DFT results

With r²SCAN, we obtain for AgAuLaSr (space group Amm2) a states at the Fermi level per eV per atom of its element (Sr 4d) of 0.61, a states at the Fermi level per eV per atom of its element (La 5d) of 1.34, a states at the Fermi level per eV per atom of its element (La 4f) of 0.14, a states at the Fermi level per eV per atom of its element (Ag 4d) of 0.030 and a states at the Fermi level per eV per atom of its element (Au 5d) of 0.048.

With r²SCAN, we obtain for Fe<sub>3</sub>Ni<sub>3</sub>Pt<sub>2</sub> (space group Pmmm) a states at the Fermi level per eV per atom of its element (Fe 3d) of 0.41, a states at the Fermi level per eV per atom of its element (Ni 3d) of 0.61 and a states at the Fermi level per eV per atom of its element (Pt 5d) of 0.19.

With r²SCAN, we obtain for NiPd2Pt (space group P4mm) a states at the Fermi level per eV per atom of its element (Ni 3d) of 0.78, a states at the Fermi level per eV per atom of its element (Pd 4d) of 0.55 and a states at the Fermi level per eV per atom of its element (Pt 5d) of 0.60.

Calculations on As<sub>4</sub>La<sub>2</sub>YZr (space group P2/m) with r2SCAN+rVV10 yield a states at the Fermi level per eV per atom of its element (La 5d) of 0.29, a states at the Fermi level per eV per atom of its element (La 4f) of 0.066, a states at the Fermi level per eV per atom of its element (Y 4d) of 0.22, a states at the Fermi level per eV per atom of its element (Zr 4d) of 0.62, a states at the Fermi level per eV per atom of its element (As 4s) of 0.002 and a states at the Fermi level per eV per atom of its element (As 4p) of 0.081.